Compound; Space group; System; Functional; Volume [Å³/atom]
ZrNb4C2N3; R3m, no. 160; -0.8% isotropic strain within the (0001) plane; PBEsol; 10.9
W2Ag; Fmmm, no. 69; -1.5% strain applied along the [100] axis; EAM (force field); 16.8
Sn2GeSeTe2; P-3m1, no. 164; -; optB88-vdW; 30.6
PbCdS2; P3m1, no. 156; under an applied pressure of 3 GPa; PBE; 28.7